O vacancy in amorphous In-Ga-Sn-Zn oxide (In:Ga:Sn:Zn = 2:1:1:2), average over sites, Fermi energy at the conduction band bottom, with respect to ½O2 / HISS (remark: a learned potential made the glass; not checked against measurements; some of its traps are shallow in r2SCAN, and may ionise in a larger cell) / E_form, charge state 0 3.92 eV
2H-MoS2 (space group P63/mmc), N on S's site next to W on Mo's site, 2H polytype, at the measured lattice, charge -1, Cs symmetry, local vibrational mode: the 2nd highest of 4 / RPBE / ω_harm 549 1/cm